First-principles data

Crystal; Case; Functional; Average effective coordination number of Sn; Mean bond length of tin atoms [angstrom]; Average effective coordination number of Zr; Mean bond length of zirconium atoms [angstrom]; Average effective coordination number of O; Mean bond length of oxygen atoms [angstrom]
Pca2₁ ZrO2 with 6.25% Sn on the cation sites; clamped to the polar phase's (001) plane at +2% biaxial strain, in its own lowest orientation, one quasi-random Zr30Sn2O64 cell; r2SCAN+rVV10; 5.9; 2.091; 6.5; 2.149; 3.3; 2.146